First-principles data

## Cs4PuF7 (C2/m)
r²SCAN+U results
spin splitting between the valence band edges: 3.30 eV
CBM offset between the two spin channels: 0.22 eV

## ZrPd15In4 (P4/mmm)
DFT (r2SCAN) results
cell volume per atom: 16 A^3/atom

## C4H10N4O2 (P-1)
r²SCAN+rVV10 results
CBM effective mass: 1.30 m0

## Y6NiPd (Pmc21)
DFT (r2SCAN) results
average Bader charge of Y: 0.90 e
average Bader charge of Ni: -2.68 e
average Bader charge of Pd: -2.72 e

## RbTl3In2Br6 (C2/m)
r²SCAN+rVV10 results
cell volume per atom: 36 A^3/atom

## Bi3PdO7 (C2221)
hybrid DFT (HSE06) results
calculated band gap: 0.0 eV

## Cs2NaCeCl6 (Fm-3m)
r²SCAN+U shifted to the HSE06 gap results
n∞: 1.58
high-frequency relative permittivity: 2.49
refractive index at 589 nm: 1.59
Vd: 63
photon energy at which the direct absorption coefficient reaches 1 μm⁻¹: 6.16 eV
calculated offset of the absorption onset above the band gap: 1.33 eV

## Li3TlRh2O6 (C2/m)
DFT (r2SCAN) results
NN Li–O separation: 2.00 Å
NN Rh–O separation: 2.07 Å
NN Tl–O separation: 2.26 Å

## Ba2Fe2O5 (Imma)
r²SCAN+U shifted to the HSE06 gap results
n∞: 2.14
high-frequency relative permittivity: 4.56
refractive index at 589 nm: 2.23
Δn(λ → ∞): 0.024
589 nm birefringence: 0.028
Vd: 15

## LiBiO3 (Pccn)
DFT (r2SCAN) results
average Bader volume per Li atom: 2.9 Å³
average Bader volume per Bi atom: 12.8 Å³
average Bader volume per O atom: 14.3 Å³

## Hg3Se2F2 (I213)
r²SCAN shifted to the HSE06 gap results
n∞: 2.46
high-frequency relative permittivity: 6.07
refractive index at 589 nm: 2.65
photon energy at which the direct absorption coefficient reaches 1 μm⁻¹: 2.86 eV
calculated offset of the absorption onset above the band gap: 0.23 eV
photon energy at which the direct absorption coefficient reaches 10 μm⁻¹: 3.46 eV

## Ho3Cu3Sb4 (I-43d)
DFT (r2SCAN) results
principal EFG component Vzz at the Cu site: 0.45 ×10²¹ V/m²
electric field gradient asymmetry η at the copper nucleus: 0.00
magnitude of e²qQ/h at the Cu site: 2.42 MHz
maximum copper nuclear quadrupole resonance (NQR) frequency: 1.21 MHz
principal EFG component Vzz at the Sb site: -16.6 ×10²¹ V/m²
electric field gradient asymmetry η at the antimony nucleus: 0.00

## Ba4Pd3In (Pmm2)
DFT (r2SCAN) results
NN Pd–In separation: 2.78 Å
smallest palladium–palladium separation d_min: 2.90 Å
NN Ba–Pd separation: 3.22 Å

## Sr11P10 (I4/mmm)
r²SCAN+rVV10 results
crystal density: 3.82 g/cm³

## Ba2SrNbO6 (C2/m)
DFT (r2SCAN) results
average Bader charge of Ba: 1.59 e
average Bader charge of Sr: 1.59 e
average Bader charge of Nb: 2.86 e
average Bader charge of O: -1.27 e

## BaAl4O7 (Pmn21)
r²SCAN shifted to the HSE06 gap results
refractive index n along [100] at λ = 589 nm: 1.65
b-axis refractive index at 589 nm: 1.66
index of refraction along c at a wavelength of 589 nm: 1.66

## Rb2AuTaTe4 (Fddd)
r²SCAN+rVV10 results
electron occupation of the 5s subshell per tellurium atom: 1.8
occupied Te 5s band center relative to the valence band maximum: -11.13 eV
electron occupation of the 5p subshell per tellurium atom: 4.6
occupied Te 5p band center relative to the valence band maximum: -2.51 eV

## TlCrVCl6 (P-31c)
r²SCAN+U+rVV10 results
NV (300 K): 3.2e+20 cm⁻³
VB1–VB2 splitting in the spin channel of the VBM: 0.00 eV
energy spacing ΔE between the α- and β-spin valence-band tops: 1.54 eV

## LiHg2GaCl4 (Fddd)
r²SCAN+rVV10 results
magnitude of e²qQ/h at the Ga site: 12.7 MHz
maximum gallium nuclear quadrupole resonance (NQR) frequency: 6.86 MHz
principal EFG component Vzz at the Cl site: 16.1 ×10²¹ V/m²
electric field gradient asymmetry η at the chlorine nucleus: 0.23
magnitude of e²qQ/h at the Cl site: 31.9 MHz
maximum chlorine nuclear quadrupole resonance (NQR) frequency: 16.1 MHz

## Cu2ZnAlSe4 (I-42m)
DFT (r2SCAN) results
ε2^inter(3 eV): 0.49
ε2^inter(5 eV): 11

## Rb3Pa2UN6 (C2/m)
DFT (r2SCAN) results
formation energy per atom: -1.3 eV per atom

## Ba4PoSe3 (Pmmm)
r²SCAN+rVV10 results
CBM effective mass: 0.43 m0

## InPuCl5 (P1)
r²SCAN+U results
electron occupation of the 3p subshell per chlorine atom: 5.4
occupied Cl 3p band center relative to the valence band maximum: -2.64 eV

## Ba3Pd2Ag4 (C2/m)
DFT (r2SCAN) results
formation energy per atom: -0.4 eV per atom

## Sn3TeS2 (Immm)
hybrid DFT (HSE06) results
calculated Eg (with SOC): 0.10 eV

## L12 Ni3Pd
DFT (r2SCAN) results
average Bader volume per Ni atom: 10.8 Å³
average Bader volume per Pd atom: 14.7 Å³

## CsPrS2 (P63/mmc)
r²SCAN+rVV10 results
electron occupation of the 5p subshell per cesium atom: 6.0
occupied Cs 5p band center relative to the valence band maximum: -7.65 eV
electron occupation of the 5d subshell per praseodymium atom: 1.7
electron occupation of the 3p subshell per sulfur atom: 4.9
occupied S 3p band center relative to the valence band maximum: -1.08 eV

## Ba5Pd2AlO11 (Pnma)
DFT (r2SCAN) results
formation energy per atom: -2.3 eV per atom

## TaCo2B2 (Cmc21)
DFT (r2SCAN) results
magnetic moment per atom: 0.0 μ_B/atom

## ErPtAl (Pnma)
DFT (r2SCAN) results
average Bader charge of Er: 1.62 e
average Bader charge of Pt: -3.17 e
average Bader charge of Al: 1.55 e

## Sc3RhAg (Cmcm)
DFT (r2SCAN) results
saturation magnetisation μ_0M_s: 0.16 T
spin polarization of the density of states at the Fermi level: 8 %

## Cs3LiTh2S6 (C2/m)
r²SCAN+rVV10 results
calculated smallest direct gap: 3.06 eV
calculated Eg (with SOC): 2.97 eV